{"formula": "ScIr2In", "sg": "P4/mmm", "case": "Ag_Ir defect, sublattice concentration 1/16", "xc": "DFT (PBEsol)", "ΔE_sub [eV]": 0.93}
{"formula": "MoCo8", "sg": "I4/mmm", "case": "(001) facet, 5.2 Å thick film", "xc": "DFT (r2SCAN)", "remark": "doubtful", "surface energy σ [J m⁻²]": 2.50}
{"formula": "NaSr3RuO6", "sg": "R-3c", "xc": "r2SCAN+D3(BJ)", "remark": "not the ground state", "calculated maximum bandgap in the neighbourhood of the Fermi energy [eV]": 1.180, "calculated ε(lowest unoccupied) − ε(highest occupied) [eV]": 1.180}
{"formula": "Pt8In", "sg": "I4/mmm", "xc": "HSE12s", "density of electronic states g(E) within roughly 0.2 eV on either side of the Fermi level [states/eV per atom]": 0.759}
{"formula": "In3GaAs4", "sg": "Pmm2", "xc": "DFT (r2SCAN)", "a-axis length [Å]": 4.237, "lattice parameter b [Å]": 8.491, "c [Å]": 5.996}
{"formula": "NaBeP", "sg": "P-6m2", "case": "(11-20) facet, 14.6 Å thick film", "xc": "hybrid DFT (HSE06)", "calculated smallest valence-to-conduction band gap at the same k-point [eV]": 1.827}
{"formula": "Sc6Sb2P", "sg": "P-62m", "case": "neutral Sc interstitial, 27-atom cell", "xc": "DFT (PBEsol)", "density of electronic states g(E) within roughly 0.4 eV on either side of the Fermi level [states/eV per atom]": 0.975}
{"formula": "Ag3Sn", "case": "(0001) film, about 7 Å thick, with In for the outermost Sn", "xc": "DFT-LDA", "remark": "doubtful", "density of electronic states g(E) within roughly 0.2 eV on either side of the Fermi level [states/eV per atom]": 0.501}
{"formula": "Sc2MnTeO8", "sg": "Cmmm", "case": "Nb_Te defect, sublattice concentration 1/4", "xc": "DFT (PBEsol)", "ΔE_sub [eV]": -4.65}
{"formula": "RbAu2PSe4", "sg": "I222", "case": "(010) facet, 4.0 Å thick film", "xc": "hybrid DFT (HSE06)", "mean nearest-neighbour distance [Å]": 2.465, "slab thickness between the outermost nuclei [Å]": 2.710, "smallest interatomic separation [Å]": 2.235}
{"formula": "DyNi2Si2", "sg": "I4/mmm", "xc": "PBEsol+U+SOC", "density of electronic states g(E) within roughly 0.2 eV on either side of the Fermi level [states/eV per atom]": 0.613, "highest spin moment of any atom [μB]": 4.900, "largest single-atom μ_orb (magnitude) [μB]": 2.237}
{"formula": "Cs2Ga3", "sg": "I4/mmm", "xc": "DFT (PBEsol)", "V/N [Å3/atom]": 30.7}
{"formula": "Pb7S5Se2", "sg": "P-1", "case": "(110) facet, 8.2 Å thick film", "xc": "hybrid DFT (HSE06)", "calculated smallest valence-to-conduction band gap at the same k-point [eV]": 1.759}
{"formula": "SrCaMnO4", "sg": "I4mm", "case": "neutral Mn_Sr defect, supercell size: 28 atoms", "xc": "DFT (PBEsol)", "cell spin magnetic moment [μB]": 5, "highest spin moment of any atom [μB]": 3.986}
{"formula": "V5RhPt4", "sg": "P4/mmm", "case": "(110) facet, 5.7 Å thick film", "xc": "DFT (r2SCAN)", "surface energy σ [J m⁻²]": 2.79}
{"formula": "LaV6Sn6", "sg": "P6/mmm", "case": "Ge_Sn defect (site 1 of 3), sublattice concentration 1/18", "xc": "r2SCAN+rVV10+SOC", "density of electronic states g(E) within roughly 0.4 eV on either side of the Fermi level [states/eV per atom]": 0.595}
{"formula": "Al5P2AsSb2", "sg": "Imm2", "case": "(100) surface, 8.2 Å film", "xc": "optB86b-vdW", "VBM depth below vacuum [eV]": 5.42}
{"formula": "CaLaIrCu", "sg": "Amm2", "case": "(110) surface, 8.6 Å film", "xc": "DFT (r2SCAN)", "mean nearest-neighbour distance [Å]": 2.704, "slab thickness between the outermost nuclei [Å]": 7.295, "smallest interatomic separation [Å]": 2.504}
{"formula": "Cs2LiCdF6", "sg": "Fm-3m", "xc": "MS0", "V/N [Å3/atom]": 16.6}
{"formula": "InGaSTe", "sg": "Pm", "case": "neutral Ga_In defect (next to 1 In and 3 S), relative to the pure elements, supercell of 32 atoms", "xc": "PBEsol+D3(BJ)", "remark": "doubtful: it includes the strain energy of another functional's geometry", "E_form [eV]": 0.02}
{"formula": "MnFe4Ni", "sg": "Amm2", "case": "(010) facet, 7.1 Å thick film", "xc": "DFT (r2SCAN)", "net spin moment [μB per atom]": 2.74}
{"formula": "BaSr3N2FBr", "sg": "P2/m", "xc": "DFT (r2SCAN)", "formation energy [eV per atom]": -1.81}
{"formula": "In4AlAsSb4", "sg": "Imm2", "case": "Sn_Sb defect (site 2 of 4), sublattice concentration 1/12", "xc": "DFT (r2SCAN)", "calculated ε(lowest unoccupied) − ε(highest occupied) [eV]": 0.000}
{"formula": "LaNiAu2", "sg": "Cmcm", "case": "(001) facet, 7.5 Å thick film", "xc": "PET-OMat-S (machine-learned potential)", "surface energy σ [J m⁻²]": 1.04}
{"formula": "BaOsCoO6", "sg": "P312", "case": "(11-20) surface, 5.1 Å film", "xc": "DFT (r2SCAN)", "CBM depth below vacuum [eV]": 5.33}
{"formula": "ZrPtSSe3", "sg": "Pm", "case": "neutral S_Se defect (site 3 of 3), relative to the pure elements, supercell of 24 atoms", "xc": "r2SCAN+D3(BJ)", "E_form [eV]": -0.37}
{"formula": "TiPdAu", "sg": "I4mm", "xc": "r2SCAN+SOC", "density of electronic states g(E) within roughly 0.2 eV on either side of the Fermi level [states/eV per atom]": 0.464, "average v_F [10⁵ m/s]": 3.991}
{"formula": "Cs4In2SeCl9", "sg": "I4/mmm", "case": "middle pair", "xc": "hybrid DFT (HSE06)", "remark": "doubtful: it includes the strain energy of another functional's geometry", "defect pairing energy (negative when pairing is favourable) [eV]": -0.217}
{"formula": "Ca2Cu7Al3", "sg": "P2/m", "xc": "vdW-DF-cx", "density of electronic states g(E) within roughly 0.4 eV on either side of the Fermi level [states/eV per atom]": 0.437}
{"formula": "CuGa2AsSe2", "sg": "Cmc21", "case": "(010) facet, 6.8 Å thick film", "xc": "DFT (r2SCAN)", "surface energy σ [J m⁻²]": 0.30}
{"formula": "In2PSb", "sg": "Amm2", "case": "(110) surface, 6.4 Å film", "xc": "N12", "electron work function [eV]": 3.97}
{"formula": "HfZr2N", "sg": "Immm", "case": "(100) facet, 9.9 Å thick film", "xc": "optB88-vdW", "density of electronic states g(E) within roughly 0.2 eV on either side of the Fermi level [states/eV per atom]": 0.813}